First-principles data

According to GFN1-xTB (tight binding), GaAl2PAs2 (space group I-4m2, No. 119) has a shear modulus (VRH average) of 32.03 GPa, a Hill Young's modulus EH of 82.55 GPa, an elastic modulus C11 of 115.3 GPa, an elastic modulus C12 of 30.50 GPa, an elastic modulus C13 of 50.59 GPa and an elastic modulus C33 of 91.28 GPa.